Calculated properties

With r2SCAN, we obtain for FePd5Al2 (space group Pbam) a plasma frequency ω_p of 3.60 eV, a square root of the mean-square Fermi velocity of 4.54 ×10⁵ m/s, a figure of merit ρ_0λ of 20.3 ×10⁻¹⁶ Ω m², a lowest plasma frequency ω_p of 3.54 eV, a largest intraband plasma frequency of 3.72 eV and a ρλ along the most favorable axis of 19.8 ×10⁻¹⁶ Ω m².
With r2SCAN, we obtain for MgCu5 (space group P-62m) a plasma frequency ω_p of 8.06 eV, a square root of the mean-square Fermi velocity of 10.5 ×10⁵ m/s, a figure of merit ρ_0λ of 8.09 ×10⁻¹⁶ Ω m², a lowest plasma frequency ω_p of 7.56 eV, a largest intraband plasma frequency of 8.98 eV and a ρλ along the most favorable axis of 6.77 ×10⁻¹⁶ Ω m².
Calculations on Ca₂Zn₂Ge (space group #12) with r2SCAN yield a plasma frequency ω_p of 3.00 eV, a square root of the mean-square Fermi velocity of 4.53 ×10⁵ m/s, a figure of merit ρ_0λ of 26.1 ×10⁻¹⁶ Ω m², a lowest plasma frequency ω_p of 2.27 eV, a largest intraband plasma frequency of 3.64 eV and a ρλ along the most favorable axis of 18.4 ×10⁻¹⁶ Ω m².
With r2SCAN, we obtain for Mn₂Bi₃ (space group #167) a plasma frequency ω_p of 4.01 eV, a square root of the mean-square Fermi velocity of 5.56 ×10⁵ m/s, a figure of merit ρ_0λ of 18.9 ×10⁻¹⁶ Ω m², a lowest plasma frequency ω_p of 3.89 eV, a largest intraband plasma frequency of 4.22 eV and a ρλ along the most favorable axis of 16.7 ×10⁻¹⁶ Ω m².
With r2SCAN, we obtain for Mg2AgAu4In (space group R-3m) a plasma frequency ω_p of 7.54 eV, a square root of the mean-square Fermi velocity of 12.8 ×10⁵ m/s, a figure of merit ρ_0λ of 11.5 ×10⁻¹⁶ Ω m², a lowest plasma frequency ω_p of 7.13 eV, a largest intraband plasma frequency of 7.74 eV and a ρλ along the most favorable axis of 10.8 ×10⁻¹⁶ Ω m².
With r2SCAN+rVV10, we obtain for BaRhAgSb2 (space group P4/nmm) a plasma frequency ω_p of 4.27 eV, a square root of the mean-square Fermi velocity of 6.58 ×10⁵ m/s, a figure of merit ρ_0λ of 18.6 ×10⁻¹⁶ Ω m², a lowest plasma frequency ω_p of 2.78 eV, a largest intraband plasma frequency of 4.85 eV and a ρλ along the most favorable axis of 14.8 ×10⁻¹⁶ Ω m².
With r2SCAN, we obtain for MnRh₃ (space group #59) a plasma frequency ω_p of 3.76 eV, a square root of the mean-square Fermi velocity of 2.37 ×10⁵ m/s, a figure of merit ρ_0λ of 9.45 ×10⁻¹⁶ Ω m², a lowest plasma frequency ω_p of 2.09 eV, a largest intraband plasma frequency of 4.78 eV and a ρλ along the most favorable axis of 5.97 ×10⁻¹⁶ Ω m².
With r2SCAN, we obtain for Ca₆AgGa₅ (space group #65) a plasma frequency ω_p of 5.00 eV, a square root of the mean-square Fermi velocity of 6.90 ×10⁵ m/s, a figure of merit ρ_0λ of 14.7 ×10⁻¹⁶ Ω m², a lowest plasma frequency ω_p of 4.62 eV, a largest intraband plasma frequency of 5.20 eV and a ρλ along the most favorable axis of 13.4 ×10⁻¹⁶ Ω m².
With r2SCAN, we obtain for Y₃MnGa₃Ge₂ (space group #189) a plasma frequency ω_p of 2.02 eV, a square root of the mean-square Fermi velocity of 2.64 ×10⁵ m/s, a figure of merit ρ_0λ of 33.7 ×10⁻¹⁶ Ω m², a lowest plasma frequency ω_p of 1.84 eV, a largest intraband plasma frequency of 2.33 eV and a ρλ along the most favorable axis of 27.3 ×10⁻¹⁶ Ω m².
With r2SCAN, we obtain for BaYMn₂S₅ (space group #123) a plasma frequency ω_p of 2.55 eV, a square root of the mean-square Fermi velocity of 7.82 ×10⁵ m/s, a figure of merit ρ_0λ of 60.2 ×10⁻¹⁶ Ω m², a lowest plasma frequency ω_p of 0.13 eV, a largest intraband plasma frequency of 3.12 eV and a ρλ along the most favorable axis of 40.2 ×10⁻¹⁶ Ω m².
Calculations on Zr₄VRu₅ (space group #123) with r2SCAN yield a plasma frequency ω_p of 3.21 eV, a square root of the mean-square Fermi velocity of 4.29 ×10⁵ m/s, a figure of merit ρ_0λ of 23.5 ×10⁻¹⁶ Ω m², a lowest plasma frequency ω_p of 3.09 eV, a largest intraband plasma frequency of 3.27 eV and a ρλ along the most favorable axis of 22.6 ×10⁻¹⁶ Ω m².
With r2SCAN, we obtain for Ra₂CaPaO₆ (space group #12) a plasma frequency ω_p of 1.23 eV, a square root of the mean-square Fermi velocity of 1.27 ×10⁵ m/s, a figure of merit ρ_0λ of 44.9 ×10⁻¹⁶ Ω m², a lowest plasma frequency ω_p of 1.12 eV, a largest intraband plasma frequency of 1.28 eV and a ρλ along the most favorable axis of 41.8 ×10⁻¹⁶ Ω m².
Calculations on La₄Rh₃Ga (space group #25) with r2SCAN yield a plasma frequency ω_p of 3.02 eV, a square root of the mean-square Fermi velocity of 3.87 ×10⁵ m/s, a figure of merit ρ_0λ of 22.3 ×10⁻¹⁶ Ω m², a lowest plasma frequency ω_p of 2.26 eV, a largest intraband plasma frequency of 3.34 eV and a ρλ along the most favorable axis of 17.9 ×10⁻¹⁶ Ω m².
With r2SCAN, we obtain for Zr₂CoZn₃ (space group #166) a plasma frequency ω_p of 3.82 eV, a square root of the mean-square Fermi velocity of 4.52 ×10⁵ m/s, a figure of merit ρ_0λ of 16.2 ×10⁻¹⁶ Ω m², a lowest plasma frequency ω_p of 3.58 eV, a largest intraband plasma frequency of 4.27 eV and a ρλ along the most favorable axis of 13.2 ×10⁻¹⁶ Ω m².
Calculations on BaPd5Bi2 (space group Immm) with r2SCAN yield a plasma frequency ω_p of 3.48 eV, a square root of the mean-square Fermi velocity of 4.52 ×10⁵ m/s, a figure of merit ρ_0λ of 19.6 ×10⁻¹⁶ Ω m², a lowest plasma frequency ω_p of 2.88 eV, a largest intraband plasma frequency of 4.07 eV and a ρλ along the most favorable axis of 13.5 ×10⁻¹⁶ Ω m².
With r2SCAN, we obtain for Zr4NiGa3 (space group Pmm2) a plasma frequency ω_p of 2.91 eV, a square root of the mean-square Fermi velocity of 2.85 ×10⁵ m/s, a figure of merit ρ_0λ of 17.9 ×10⁻¹⁶ Ω m², a lowest plasma frequency ω_p of 2.05 eV, a largest intraband plasma frequency of 3.64 eV and a ρλ along the most favorable axis of 11.9 ×10⁻¹⁶ Ω m².
With r2SCAN, we obtain for Sc2Ni3Si4 (space group Cmce) a plasma frequency ω_p of 2.90 eV, a square root of the mean-square Fermi velocity of 3.02 ×10⁵ m/s, a figure of merit ρ_0λ of 19.4 ×10⁻¹⁶ Ω m², a lowest plasma frequency ω_p of 2.72 eV, a largest intraband plasma frequency of 3.18 eV and a ρλ along the most favorable axis of 17.4 ×10⁻¹⁶ Ω m².
Calculations on NiAuGa (space group Cmcm) with r2SCAN yield a plasma frequency ω_p of 5.40 eV, a square root of the mean-square Fermi velocity of 6.30 ×10⁵ m/s, a figure of merit ρ_0λ of 11.5 ×10⁻¹⁶ Ω m², a lowest plasma frequency ω_p of 4.68 eV, a largest intraband plasma frequency of 5.74 eV and a ρλ along the most favorable axis of 9.01 ×10⁻¹⁶ Ω m².
With r2SCAN, we obtain for TiTaNi₄ (space group #123) a plasma frequency ω_p of 3.96 eV, a square root of the mean-square Fermi velocity of 4.48 ×10⁵ m/s, a figure of merit ρ_0λ of 14.9 ×10⁻¹⁶ Ω m², a lowest plasma frequency ω_p of 2.70 eV, a largest intraband plasma frequency of 4.46 eV and a ρλ along the most favorable axis of 11.7 ×10⁻¹⁶ Ω m².
Calculations on Nb6RuIr5 (space group C2/m) with r2SCAN yield a plasma frequency ω_p of 6.73 eV, a square root of the mean-square Fermi velocity of 5.89 ×10⁵ m/s, a figure of merit ρ_0λ of 6.77 ×10⁻¹⁶ Ω m², a lowest plasma frequency ω_p of 6.57 eV, a largest intraband plasma frequency of 6.83 eV and a ρλ along the most favorable axis of 6.55 ×10⁻¹⁶ Ω m².
With r2SCAN, we obtain for PdZr6N4 (space group Cmcm) a plasma frequency ω_p of 3.03 eV, a square root of the mean-square Fermi velocity of 3.62 ×10⁵ m/s, a figure of merit ρ_0λ of 21.5 ×10⁻¹⁶ Ω m², a lowest plasma frequency ω_p of 2.41 eV, a largest intraband plasma frequency of 3.49 eV and a ρλ along the most favorable axis of 16.5 ×10⁻¹⁶ Ω m².
With r2SCAN, we obtain for WRu₃Ga₂ (space group #123) a plasma frequency ω_p of 4.99 eV, a square root of the mean-square Fermi velocity of 4.71 ×10⁵ m/s, a figure of merit ρ_0λ of 10.5 ×10⁻¹⁶ Ω m², a lowest plasma frequency ω_p of 2.91 eV, a largest intraband plasma frequency of 5.75 eV and a ρλ along the most favorable axis of 7.82 ×10⁻¹⁶ Ω m².
Calculations on Y₃Zn₄Al₂ (space group #12) with r2SCAN yield a plasma frequency ω_p of 3.91 eV, a square root of the mean-square Fermi velocity of 4.48 ×10⁵ m/s, a figure of merit ρ_0λ of 15.6 ×10⁻¹⁶ Ω m², a lowest plasma frequency ω_p of 3.65 eV, a largest intraband plasma frequency of 4.23 eV and a ρλ along the most favorable axis of 12.9 ×10⁻¹⁶ Ω m².
Calculations on Hf4Pd2In5 (space group P2/m) with r2SCAN yield a plasma frequency ω_p of 3.04 eV, a square root of the mean-square Fermi velocity of 3.81 ×10⁵ m/s, a figure of merit ρ_0λ of 23.0 ×10⁻¹⁶ Ω m², a lowest plasma frequency ω_p of 2.37 eV, a largest intraband plasma frequency of 3.92 eV and a ρλ along the most favorable axis of 15.2 ×10⁻¹⁶ Ω m².